DFT results

## SiO2 on biaxially strained Si0.75Ge0.25(001) (in-plane lattice constant of Si), Si dangling bond (backed by two Si and one Ge, a centre of the Pb family) near the interface, 0.9 Å into the Si0.75Ge0.25 from interface 1, total charge 0, reaction: Si• + HF → Si-F + H
HISS results
remark: one path at one site in one model; not checked against measurements
reaction energy from separated reactants to separated products: 0.21 eV

## N3≡Ga• dangling bond near the HfO2/GaN(0001) interface, 0.7 Å into the GaN from interface 1, the Ga face, (0001), of GaN against HfO2, total charge 0, reaction: Ga• + H2 → Ga-H + H
HISS results
remark: one path at one site in one model; not checked against measurements
reaction energy from separated reactants to separated products: 0.94 eV

## silicon dangling bond with two N neighbors and one O neighbor, near the interface between Si(001) and Si4O5N2, 1.9 Å into the amorphous Si4O5N2 from interface 1, total charge 0, reaction: Si• + HF → Si-F + H
r2SCAN meta-GGA results
remark: one path at one site in one model; the bonds that change differ from those named; may include a change elsewhere in the stack; not checked against measurements
reaction energy from separated reactants to separated products: -0.83 eV

## silicon dangling bond with two Si neighbors and one O neighbor, near the interface between Si(001) and SiO2, 1.2 Å into the Si from interface 1, total charge 0, reaction: Si• + H2 → Si-H + H
RPBE results
remark: one path at one site in one model; the same calculation in HSE06 missed its lab check
reaction energy from separated reactants to separated products: 1.11 eV